Bi3AuNi in P2_1/m by r²SCAN => shortest distance from Ni to its first shell of neighbours 2.601 Å, longest distance from Ni to its first shell of neighbours 2.865 Å
Bi2Pd8PtNi in C2/m by r²SCAN => shortest distance from Ni to its first shell of neighbours 2.778 Å, longest distance from Ni to its first shell of neighbours 2.846 Å